Calculated properties

* amorphous In-Ga-Zn oxide (In:Ga:Zn = 1:2:1), O atom (bonded to 2 Ga and 1 Zn; 2.63 Å from the defect) at interstitial H (charge -1; as H on metal; nearest metals Ga at 1.6 Å, Ga at 2.7 Å, Zn at 2.7 Å, Zn at 3.0 Å and Zn at 3.3 Å): LAK on r²SCAN geometries (remark: such values missed their lab check; a learned potential made the glass; usually not the lowest form at this charge) ¹⁷O NMR quadrupolar coupling parameter C_Q 5.23 MHz
* amorphous In-Ga-Zn-O (In:Ga:Zn = 3:2:1), O atom (bonded to 3 In and 1 Ga; 2.69 Å from the defect) at an O vacancy holding one H (charge -1; as H on metal; the missing O was bonded to 2 In and 1 Ga; nearest metals In at 1.9 Å, In at 2.1 Å, Ga at 2.4 Å, Ga at 3.3 Å and Ga at 3.4 Å): LAK on r²SCAN geometries (remark: such values missed their lab check; a learned potential made the glass; it may ionize in a larger cell; metals trap two of the electrons, and in HSE06 such forms are almost never as stable as charge +1) ¹⁷O NMR quadrupolar coupling parameter C_Q -1.45 MHz
* amorphous InGaO_x (In/Ga = 1/2), O atom (bonded to 2 In and 2 Ga; 3.51 Å from the defect) at an O vacancy (charge +2; the missing O was bonded to 3 In and 1 Ga; nearest metals In at 2.3 Å, In at 2.3 Å, Ga at 2.5 Å, In at 2.9 Å and Ga at 3.6 Å): HSE06 on r²SCAN geometries (remark: such values missed their lab check; a learned potential made the glass; includes a lasting rearrangement of the glass) ¹⁷O NMR quadrupolar coupling parameter C_Q 4.94 MHz
* amorphous In-Ga-Zn-O (In:Ga:Zn = 1:3:6), O atom (bonded to 2 Ga and 2 Zn at 1.88 to 2.28 Å), melt-quench model no. 6, without defects: HSE06 on r²SCAN geometries (remark: such values missed their lab check; a learned potential made the glass) ¹⁷O NMR quadrupolar coupling parameter C_Q -2.82 MHz
* amorphous In-Ga-Zn-O (In:Ga:Zn = 3:1:1), O atom (bonded to 2 In and 2 Ga at 1.86 to 2.20 Å), melt-quench model no. 5, without defects: r2SCAN (remark: such values missed their lab check; a learned potential made the glass; the sign means little, as η is near 1) ¹⁷O NMR quadrupolar coupling parameter C_Q -1.74 MHz, electric-field-gradient (EFG) asymmetry η 0.94
* amorphous InGaO_x (In/Ga = 1/1), O atom (bonded to 3 In and 1 Ga; 3.28 Å from the defect) at an O vacancy (charge +2; the missing O was bonded to 3 In and 1 Ga; nearest metals In at 2.4 Å, In at 2.4 Å, Ga at 2.5 Å, In at 2.6 Å and Ga at 3.1 Å): r2SCAN (remark: such values missed their lab check; a learned potential made the glass; includes a lasting rearrangement of the glass) ¹⁷O NMR quadrupolar coupling parameter C_Q -3.27 MHz, electric-field-gradient (EFG) asymmetry η 0.63
* amorphous GaZnO_x (Ga/Zn = 1/1), O atom (neighbours Ga at 1.84 Å (which has 4 O), Ga at 1.93 Å (5 O), Zn at 2.12 Å (3 O), Zn at 2.23 Å (4 O); 2.57 Å from the defect) at interstitial H (charge -1; as H on metal; nearest metals Zn at 1.7 Å, Zn at 1.7 Å, Zn at 2.8 Å, Zn at 3.1 Å and Ga at 3.2 Å): HSE06 on r²SCAN geometries (remark: such values missed their lab check; a learned potential made the glass; usually not the lowest form at this charge) ¹⁷O NMR quadrupolar coupling parameter C_Q 3.95 MHz, electric-field-gradient (EFG) asymmetry η 0.83
* melt-quenched amorphous InGaZnO4 (quench rate 3 K/ps), O atom (bonded to 2 In, 1 Ga and 1 Zn at 1.85 to 2.30 Å), melt-quench model no. 6, without defects: r2SCAN (remark: such values missed their lab check; a learned potential made the glass) ¹⁷O NMR quadrupolar coupling parameter C_Q 1.85 MHz, electric-field-gradient (EFG) asymmetry η 0.54
* amorphous In-Zn oxide (In:Zn = 1:3), O atom (bonded to 2 In and 2 Zn; 3.14 Å from the defect) at an O vacancy holding two H (charge +2; as one H on metal and a hydroxyl; the missing O was bonded to 3 In and 1 Zn; nearest metals Zn at 1.7 Å, In at 2.0 Å, In at 2.6 Å, In at 3.0 Å and In at 3.6 Å): LAK on r²SCAN geometries (remark: such values missed their lab check; a learned potential made the glass) ¹⁷O NMR quadrupolar coupling parameter C_Q 2.45 MHz
* amorphous GaZnO_x (Ga/Zn = 1/2), O atom (bonded to 1 Ga and 2 Zn; 3.74 Å from the defect) at interstitial H (charge +1; as a hydroxyl; nearest metals Zn at 2.4 Å, Zn at 2.4 Å, Zn at 2.4 Å, Ga at 2.6 Å and Zn at 2.8 Å): HSE06 on r²SCAN geometries (remark: such values missed their lab check; a learned potential made the glass; includes a lasting rearrangement of the glass) ¹⁷O NMR quadrupolar coupling parameter C_Q 5.34 MHz
* amorphous In-Ga-Zn-O (In:Ga:Zn = 1:4:1), O atom (bonded to 2 Ga and 1 Zn at 1.83 to 1.98 Å), melt-quench model no. 8, without defects: HSE06 on r²SCAN geometries (remark: such values missed their lab check; a learned potential made the glass) ¹⁷O NMR quadrupolar coupling parameter C_Q 5.44 MHz
* amorphous In-Ga-Zn-O (In:Ga:Zn = 10:1:1), O atom (bonded to 3 In; 2.70 Å from the defect) (the lower in coupling of 2 such) at an O vacancy with one H 2.1 Å away (charge -1; as H on metal; the missing O was bonded to 3 In and 1 Zn; the metals nearest to the vacant site are In at 1.6 Å, In at 1.8 Å, Zn at 2.4 Å, In at 2.8 Å and In at 3.5 Å): r2SCAN (remark: such values missed their lab check; a learned potential made the glass; it may ionize in a larger cell; metals trap two of the electrons, and in HSE06 such forms are almost never as stable as charge +1) ¹⁷O NMR quadrupolar coupling parameter C_Q 5.05 MHz, electric-field-gradient (EFG) asymmetry η 0.24